DFT (LDA) run on ordered Si₀.₅Ge₀.₂₅Sn₀.₂₅ (P3m1), +1.5% uniaxial strain along [0001], other dimensions held finished: electronic density of states near the Fermi level (within about 0.2 eV) = 0.109 states/eV per atom, strain energy per atom = 2.427 meV atom⁻¹, uniaxial tensile stress (negative in compression) = 2.259 GPa
DFT-PBE run on alpha-MoSi₂, +1.5% biaxial strain in the (110) plane, other dimensions held finished: electronic density of states near the Fermi level (within about 0.2 eV) = 0.094 states/eV per atom, strain energy per atom = 9.792 meV atom⁻¹, mean in-plane stress (negative in compression) = 7.558 GPa
DFT (LDA) run on Nb1 Te2 (P6₃/mmc) finished: electronic density of states near the Fermi level (within about 0.2 eV) = 0.810 states/eV per atom
DFT-r2SCAN run on Ag1 Sb1 Se2 (P4/mmm), +0.75% uniaxial strain along [110] finished: electronic density of states near the Fermi level (within about 0.2 eV) = 0.269 states/eV per atom, average vF = 4.028 10⁵ m/s, strain energy per atom = 0.394 meV atom⁻¹, uniaxial tensile stress (negative in compression) = 0.737 GPa